sphalerite-type cadmium selenide by PET-MAD-S 1.6 (machine-learned potential) → shear modulus (Hill average) 15.18 GPa, Young's modulus (Hill average) 41.19 GPa, elastic constant C11 59.82 GPa, elastic constant C12 42.12 GPa, elastic constant C44 21.78 GPa, Poisson's ratio (Hill average) 0.357 [experimental value: CdSe (F-43m): Young's modulus = 53 GPa (film, on GaSb (211)B substrate, nanoindentation); CdSe (P63mc): shear modulus = 15.3 GPa, Poisson's ratio = 0.37]
K$_4$Ge$_4$As$_2$SbP (space group Cm) by HSE06 → computed band gap 0.9 eV
Cu$_3$Cr (space group Pm-3m) by RPA@r2SCAN (remark: not the ground state; doubtful: it includes the strain energy of another functional's geometry) → formation energy 0.4 eV per atom
SnGeSe$_4$ (space group P222$_1$), SL with (m, n) = (2, 2) by evGW@r2SCAN → computed band gap 2.9 eV
BaKSb (space group P6$_3$/mmc) by TPSS → volume 40 Å³ per atom
GaHg$_3$Sr$_2$Ba$_2$ (space group Pm), SL with (m, n) = (2, 2) by HSE06 → computed band gap 0.0 eV
CaMgPb2P4 (space group I-4), 1 + 1 superlattice by PBE0 → computed band gap 1.7 eV
BiCdSrH (space group P4/nmm) by r2SCAN → formation energy -0.6 eV per atom
Ni2C (space group P63/mmc) by PBEsol → volume 9 Å³ per atom
Au$_3$RhTi$_2$ (space group P4mm) by LDA → density of states within about 0.4 eV of the Fermi level 0.681 states/eV per atom
CdZnMg$_2$SSe$_3$ (space group Cm), SL with (m, n) = (1, 1) by revM11 → computed band gap 7.2 eV
PbSi$_5$ (space group P2$_1$/m) by r2SCAN → computed band gap 0.0 eV
GaInP$_2$ (space group P3m1), SL with (m, n) = (3, 3) by r2SCAN → shear modulus (Hill average) 41.95 GPa, Young's modulus (Hill average) 106.2 GPa, Poisson's ratio (Hill average) 0.265, Vickers hardness (empirical estimate) 6.335 GPa, longitudinal speed of sound in a polycrystal 5.425 km/s, transverse speed of sound in a polycrystal 3.067 km/s
CuZr$_2$P$_2$ (space group P6$_3$/mmc) by r2SCAN → formation energy -1.2 eV per atom
CoCrTi$_2$ (space group P4/mmm) by LDA → density of states within about 0.4 eV of the Fermi level 0.976 states/eV per atom
TiHfI$_5$Br (space group Cm), SL with (m, n) = (1, 1) by rev-vdW-DF2+SOC → density of states within about 0.4 eV of the Fermi level 0.492 states/eV per atom, largest orbital moment on one atom, in size 0.042 μB
VRu2Si (space group Fm-3m) by MS2 (remark: not the ground state) → net magnetic moment 0.3 μB per atom
K2Ga2O2TeS (space group Pmm2), 1 + 1 superlattice by PBEsol → volume 23 Å³ per atom
ReLaCs$_2$N$_4$ (space group I-4) by AM05 → mean electron effective mass 0.58 electron masses
PtCoMoFe (space group P4/mmm), SL with (m, n) = (2, 2) by BEEF-vdW (remark: doubtful) → formation energy -0.1 eV per atom
Fe$_3$PdPt (space group I4mm) by PBEsol → volume 13 Å³ per atom
Al$_8$Fe$_2$CoMn (space group P4/mmm), SL with (m, n) = (1, 1) by BEEF-vdW → formation energy -0.4 eV per atom
AlCu$_2$Nb (space group P4/mmm) by r2SCAN → density 7.429 g/cm³, mean distance to the nearest neighbour 2.579 Å, lattice constant a 2.837 Å, lattice constant c 6.858 Å, mean distance from Nb to its 12 nearest neighbours 2.793 Å
VZnGa2 (space group I-4m2) by HSE06 (remark: doubtful: it includes the strain energy of another functional's geometry) → formation energy -0.1 eV per atom
Sr$_2$BaTeSeS (space group P1), SL with (m, n) = (1, 1) by vdW-DF-cx → hole mass (harmonic mean over directions) 0.480 m_e
PdPtFe$_2$Si$_2$ (space group P4mm) by PET-OMat-S (machine-learned potential) → elastic constant C44 38.42 GPa, Poisson's ratio (Hill average) 0.383, longitudinal speed of sound in a polycrystal 4.986 km/s, transverse speed of sound in a polycrystal 2.171 km/s, elastic Debye temperature 309.1 K
InSnCu2 (space group P-6m2), 3 + 3 superlattice by r2SCAN → formation energy 0.0 eV per atom
Cu$_3$Co (space group I4/mmm) by AM05 → computed band gap 0.0 eV
Al$_4$YGd (space group F-43m), SL with (m, n) = (1, 1) by r2SCAN → volume 20 Å³ per atom
ScLuSe$_2$ (space group P-3m1), SL with (m, n) = (4, 4) by PET-MAD-S 1.6 (machine-learned potential) → bulk modulus 88 GPa
MnZnMo2O8 (space group P2), 1 + 1 superlattice by HSE06 → largest spin moment on one atom 4.495 μB
tetragonal Ba₂HFI₂ (space group P4̄m2), 1 + 1 superlattice by r2SCAN → volume 29 Å³ per atom